DFT results

crystal & space group & system & method & V/N [Å3/atom] \\
\hline
GeSi3 & Pmn21, No. 31 & -0.75% biaxial strain in the (001) plane & Tersoff (force field) & 20.5 \\
ScInSi2O7 & C2, No. 5 & +3% uniaxial strain along [010] & PBE & 12.3 \\
GaAl2P3 & I-4m2, No. 119 & - & GFN1-xTB (tight binding) & 21.8 \\
Ba2NiMoSe6 & Fm-3m, No. 225 & at 6 GPa & SevenNet-0 (machine-learned potential) & 23.5 \\